First-principles data

Compound, Symmetry, Functional, Remark, ΔE_f [eV/atom], experiment
monoclinic In2ZnGeN4, "Pm, no. 6", RPA@r2SCAN, -, -0.06, -
monoclinic Au2Ag3, "C2/m, no. 12", HSE06 hybrid DFT, -, -0.05, -
In4AsBi3, P-43m, OFR2, -, -0.07, -
tetragonal CsNaMg2As2, "P4mm, no. 99", MACE-MPA-0 (machine-learned potential), -, -0.62, -
Pb4S2SeTe, P4mm, SCAN, -, -0.50, -
hexagonal CoGeN2, "P6_3/mmc, no. 194", RPA@r2SCAN, -, 0.56, -
tetragonal PbGaAlS4, "P4/nbm, no. 125", revTPSS, doubtful: it includes the strain energy of another functional's geometry, -0.84, -
monoclinic ordered SnS1.5Se0.5, "C2/m, no. 12", r2SCAN+D3(BJ), -, -0.55, -
tetragonal TiMoSi4, "P4/mmm, no. 123", RPA@r2SCAN, -, -0.36, -
monoclinic CaPbCdO2I2, "Cm, no. 8", r2SCAN meta-GGA, -, -1.65, -
rhombohedral Mg4HgS2Se3, "R3m, no. 160", r2SCAN+rVV10, -, -1.28, -
trigonal Sc2AuCuGe2, "P3m1, no. 156", PET-OMAD-S (machine-learned potential), -, -0.75, -
trigonal BeS, "P-3m1, no. 164", HSE06+D3(BJ), doubtful: it includes the strain energy of another functional's geometry, -1.12, "BeS (zincblende, F-43m): formation enthalpy = -56 kcal/mol, or -1.21 eV/atom (298.15 K, solution calorimetry)"
rhombohedral Ga5N2P3, "R3m, no. 160", r2SCAN meta-GGA, -, -0.32, -
cubic MgLu2Ag, "Fm-3m, no. 225", DFT (PBEsol), -, -0.13, -
rhombohedral CoPt2NiSi2, "R3m, no. 160", SevenNet-0 (machine-learned potential), doubtful: it relaxed to a cell whose proportions differ from the given one's by over 8%, -0.52, -